First-principles data

CoIrO₆Sr (P312) by HSE06 (remark: doubtful: it includes the strain energy of another functional's geometry) -> E_f -1.2 eV per atom
TaNbPd10Ag4 (Cmmm) by MACE-MPA-0 (machine-learned potential) -> polycrystalline transverse sound velocity 2.230 km s⁻¹, θD from elastic constants 294.2 K
BaCuPdSb₂ (P4/nmm), (100) facet, 9.3 Å thick layer by TM -> density of states N(E) averaged over approximately EF ± 0.2 eV 0.433 states/eV per atom
In₂NiSc₂Sn₄ (Cmmm), (100) facet, 4.2 Å thick layer by LDA -> E_vac − EF 4.2 eV
CrWCN (P3m1), (11-20) surface, 4.2 Å film by SCAN+rVV10 -> density of states N(E) averaged over approximately EF ± 0.2 eV 0.575 states/eV per atom, spin polarisation near the Fermi level -15.74 %, maximum spin magnetic moment on a single atom 1.527 μB
Pt5Sn (Cmmm) by r2SCAN+SOC -> volume 16 A^3/atom
Au₂CuLa (Cmcm) by r2SCAN -> theoretical Eg 0.0 eV
CuGaPt₂ (I4/mmm), neutral gallium-on-copper antisite, 32-atom simulation cell, with respect to the elemental phases by TM (remark: doubtful: it includes the strain energy of another functional's geometry) -> formation energy E_f -0.6 eV